| formula | space group | method | E_f [eV atom⁻¹] |
|---|---|---|---|
| Hf2TiSnSe8 | C2/m, #12 | optPBE-vdW | -1.0 |
| ordered Mg0.5Zn0.5S0.5Se0.5 | Cc, #9 | DFT (PBEsol) | -1.0 |